Simulation summary

Compound & Space group & System & Theory & Remark & Result \\
\hline
a-In-Zn-O (cation ratio In:Zn = 5:1) & - & O atom (bonded to 2 In and 2 Zn at 1.97 to 2.16 Å), quenched structure 4, no defects & DFT-r2SCAN & such values missed their lab check; a learned potential made the glass & ¹⁷O QCC (C_Q) -1.43 MHz; η (EFG) 0.50 \\
oxygen vacancy in amorphous In–Sn–O (In:Sn = 9:1) & - & site mean & DFT-HSE06 & a learned potential made the glass; probably too shallow; leaves out levels buried in the valence band, so may be too shallow; some of its traps are shallow in r2SCAN, and may ionise in a larger cell & E$_d$ − E$_C$ (filled KS defect level), q = 0 -0.65 eV \\
a-SiO$_2$ surface at a coverage of 4.1 OH/nm² & - & band of the O-H stretch of hydrogen-bonded OH bonded to Si (the lower in wavenumber of 2 such; one mode per cell) at the reacting site before the step O-H* + O-MoCl4* → (O)2MoCl3* + HCl (earlier: MoCl5 binds at O-H and loses Cl as HCl), 1.5 nm² surface cell & DFT-PBEsol & one small patch, and a learned potential made the glass & average length of the stretching bonds 0.991 angstrom \\
tellurantimony (Sb$_2$Te$_3$) & - & Ag interstitial, chemical potentials referenced to the elemental phases & rev-vdW-DF2 with HSE06 band edges & an unsure finite-size correction; a lower state may be missing; not checked against measurements & defect formation energy at mid-gap 0.63 eV; defect charge state q (E$_F$ at midgap) 1 e \\
monoclinic HfO2 & P21/c & Nb on Hf's site next to a vacancy of O, charge -1, spin 1, on the O site with 4 Hf at a mean 2.20 Å, about C1 symmetry, nucleus: Nb with 6 O at 2.12 to 2.26 Å, part of the defect and with the most spin & DFT-HSE06 & transition-metal guests' couplings missed their lab check; the orbital term is left out, and may be large & axial part (A∥ − A$_{iso}$)/2 of the niobium-93 hyperfine tensor 24.4 MHz \\
Si & - & Co–Zn defect pair (Co$_{i}$–Zn$_{Si}$), charge 0, spin 1/2, about Cs symmetry, nucleus: Si with 4 Si at 2.33 to 2.39 Å and 1 Co at 2.46 Å, 2.46 Å from the atom with the most spin & r2SCAN on HSE06 geometries & the ground state is unsure; may be spin-contaminated & Voronoi spin population of the atom 0.008 electrons \\
zinc-blende InP & F-43m & P on In's site next to P on In's site, charge -2, C1 symmetry, local vibrational mode: the 2nd highest of 10 found about its light atoms & PBEsol at r2SCAN's lattice & further local modes may be missing & harmonic vibrational frequency (64-site supercell, single k-point) 446 cm-1 \\
interstitial N near the Si(001)/Si$_4$O$_5$N$_2$ interface & - & Δz = 1.5 Å into Si from interface 2, 3 Si bonded in the +1 state, 2 Si in the -1 state & TASK & one site in one model; includes a wider rearrangement of the stack; its rebonding leaves an atom further out short of a bond; the defect moves or rebonds away from this site; the same calculation in HSE06 missed its lab check & ε(+1/0) − E$_{VBM}$, Si 0.28 eV \\
FeCl2(10-14) & - & reaction Fe* + 2 Cl* + NH3(g) → Fe vacancy + FeCl2(NH3)(g) at a top Fe atom (originally bonded to 5 Cl), 1.50 nm² cell & HSE06-D3(BJ)//r2SCAN+rVV10 & not checked against measurements; includes a rearrangement of the surface; the vacancy's form may be peculiar to r2SCAN+rVV10 & overall reaction energy per removed atom 2.34 eV \\
non-crystalline In–Ga–Zn oxide with [In]:[Ga]:[Zn] = 1:3:2 & - & O atom (bonded to 1 In, 1 Ga and 1 Zn; 3.47 Å from the defect) at an O vacancy with one H 2.5 Å away (charge -1; as H on metal; the missing O was bonded to 2 In, 1 Ga and 1 Zn; the metals nearest to the vacant site are In at 1.8 Å, In at 1.9 Å, Ga at 2.3 Å, Zn at 2.5 Å and Zn at 3.7 Å) & LAK on r2SCAN geometries & such values missed their lab check; a learned potential made the glass; metals trap two of the electrons, and in HSE06 such forms are almost never as stable as charge +1 & ¹⁷O QCC (C_Q) 4.59 MHz \\
V_O–NH complex near the m-HfO$_2$(001)/a-SiO$_2$ interface & - & a-SiO$_2$ side of interface 1, d = 6.2 Å & HISS & one site in one model; shallow levels aren't counted & q$_{stable}$ at E$_F$ = E$_{VBM}$ of monoclinic HfO$_2$ 1 e; stable charge state at E$_F$ = E$_{CBM}$ of monoclinic HfO$_2$ 0.00 e \\
amorphous In-Ga oxide (In:Ga = 2:1) & - & O atom (bonded to 2 In and 1 Ga; 3.26 Å from the defect) at an O vacancy holding one H (charge -1; as H on metal; the missing O was bonded to 1 In and 2 Ga; nearest metals In at 1.5 Å, Ga at 2.1 Å, Ga at 2.1 Å, In at 3.2 Å and Ga at 3.4 Å) & HSE06 on r2SCAN geometries & such values missed their lab check; a learned potential made the glass; the structure isn't a minimum in HSE06; it may ionize in a larger cell; metals trap two of the electrons, and in HSE06 such forms are almost never as stable as charge +1 & ¹⁷O QCC (C_Q) 5.44 MHz \\
individual Ag adatom at the Rh(111) B-step with triangular microfacets & - & - & transition-state theory on PBEsol & the same calculation in r2SCAN+rVV10 missed its lab check on barriers; only a scale, as the barrier is under 3 kT & per-path rate constant for adatom hopping on the terrace at 100 °C 6.7e+10 s⁻¹; per-path rate constant for adatom hopping on the terrace at 250 °C 1.6e+11 s⁻¹; per-path rate constant for adatom hopping on the terrace at 400 °C 2.5e+11 s⁻¹ \\
layered hexagonal (held flat) GaN with Ca on 8.33% of the cation sites and Si on 8.33% of the cation sites & - & clamped to the wurtzite phase's (0001) plane at 0% biaxial strain, one quasi-random Ga40Ca4Si4N48 cell & HSE06 on r2SCAN+rVV10 geometries & this method missed its lab check & calculated band gap (counting any defect levels) 2.87 eV \\
FSG (SiOF) with 7 at.% F (modeled as Si$_{36}$F$_8$O$_{68}$) & - & reaction Si-F + H2S → Si-SH + HF of one molecule with one Si-F bond, one 1.58 Å bond sampled as typical, leaving F initially bonded to 1 Si, attacked Si lying 1.58 Å from its F neighbour and 1.61, 1.61 and 1.61 Å from its three O neighbours & transition-state theory on r2SCAN+rVV10 & not checked against measurements; the glass is a bond-switching model; no tunnelling or back reaction & common logarithm of the preexponential factor A in s⁻¹ (T = 900 °C, zero-point contribution included) 13.1 \\
wurtzite AlN(0001) capacitor with short-circuited V(111) electrodes & - & t$_{FE}$ = 8 cation layers, V (bcc) strained to the FE, abrupt interfaces, single domain & LDA on r2SCAN+rVV10 geometries & the same calculation in r2SCAN+rVV10 missed its lab check; an electrode reconstructed; includes any change in the interface's bonding & change in electron Schottky barrier height on polarization reversal (P away from minus toward the electrode) 0.30 eV \\
the reaction Al(iPr-amd)* → Al* + iPr-amd* on Al-terminated NiAl(100) & - & iPr-amd: N,N'-diisopropylacetamidinate & RPBE//rev-vdW-DF2 & this method puts whole depositions too far uphill & reaction energy at infinite separation of the adsorbed species -1.21 eV \\
4H-SiC & P63mc & Mg on Si's site next to interstitial F, 4H polytype, charge 0, spin 1/2, on the quasi-cubic site of Si, about Cs symmetry, nucleus: Si with 4 C at 1.85 to 1.90 Å, 1.85 Å from the atom with the most spin, mean of 2 alike & DD-PBE0 on HSE06 geometries & - & Voronoi spin population of the atom 0.001 electrons \\
V/MgO(100) (single adatom, bare surface) & - & - & transition-state theory on HSE06//r2SCAN+rVV10 with r2SCAN+rVV10's prefactor & the same calculation in r2SCAN+rVV10 missed its lab check on barriers; functionals disagree on its spin & hopping rate per path in the easiest direction at 25 °C 38000 s⁻¹; hopping rate per path in the easiest direction at 100 °C 1.3e+06 s⁻¹; hopping rate per path in the easiest direction at 250 °C 7.1e+07 s⁻¹; hopping rate per path in the easiest direction at 400 °C 6.6e+08 s⁻¹ \\
Σ3 (111)[1-10] symmetric tilt CSL boundary in CsCl-type RuAl with Al substituted by Ge & - & 1 solute atom per 0.62 nm² & DFT-PBEsol & not checked against measurements; the fracture surfaces are metastable & Rice-Wang change in work of separation per solute atom, solute left in its as-cleaved position (negative if embrittling) -0.63 eV \\
Na/In co-substituted wurtzite ZnO with cation-site fractions of 25% Na and 25% In & - & 0 GPa, Zn$_{24}$Na$_{12}$In$_{12}$O$_{48}$ quasirandom supercell, single configuration & DFT-r2SCAN & the same calculation in r2SCAN+rVV10 missed its lab check & ion-clamped dielectric constant perpendicular to c 4.33; out-of-plane optical dielectric constant (parallel to c) 4.40 \\
Al$_8$SbAs$_7$ & F-43m, #216 & La at the Al position, ordered-alloy host, Wyckoff position 16e, coordinated by 4 As atoms (mean bond length 2.48 Å), elemental reservoirs & r2SCAN with HSE06 band edges & a lower state may be missing; not converged with the cell's size; not checked against measurements & defect formation energy at mid-gap -0.18 eV; defect charge state q (E$_F$ at midgap) 0.00 e \\
phosphorus on Si sites in the tetragonal WSi$_2$(110) / N-terminated TiN(111) coincidence interface & - & area per solute 0.71 nm², supercell with 4:9 surface cells, rotation angle 0.2°, in-plane strains in TiN of 1.2% and 0.4% & DFT-r2SCAN & this method missed its lab check; an idealized interface, with no sites tried inside the TiN; the fracture surfaces are metastable & ΔW$_{sep}$ per solute atom (Rice-Wang), solute on the WSi$_2$ fracture surface, negative for embrittlement -1.05 eV; ΔW$_{sep}$/A, solute on the WSi$_2$ fracture surface -0.24 J m⁻² \\
HI(ads) → H(ads) + I(ads) on Ir(111) at 7.8 nm⁻² Cl precoverage & - & supercell area of 1.03 nm² & RPBE//rev-vdW-DF2 & not checked against measurements; the layer rearranges into a higher form than its reference, and a lower one may exist; the search may have missed a lower arrangement of the layer & reaction energy at infinite separation of the adsorbed species -0.70 eV \\